Simulation summary

According to HSE06 (partly with r2SCAN force constants) + T-matrix and Boltzmann transport, Sc on the C site in 4H-silicon carbide (space group P6₃mc) (4H polytype, hexagonal C site, charge state +1, Sc relaxed off-center, resembling a vacancy-interstitial pair, free-carrier scattering neglected, defect concentration 1×10²⁰ cm⁻³) (remark: the same calculation in r2SCAN missed its lab check on dopants that give free carriers; from a small supercell, whose images affect the defect strongly) has an avg. phonon-defect scattering rate (ΔM only, f = 2 THz) of 0.10 ns⁻¹, an avg. phonon-defect scattering rate (ΔM only, f = 3 THz) of 0.59 ns⁻¹, an avg. phonon-defect scattering rate (ΔM only, f = 4 THz) of 2.3 ns⁻¹, an avg. phonon-defect scattering rate (ΔM only, f = 6 THz) of 22 ns⁻¹, an avg. phonon-defect scattering rate (ΔM only, f = 8 THz) of 92 ns⁻¹ and an avg. phonon-defect scattering rate (ΔM only, f = 12 THz) of 35 ns⁻¹.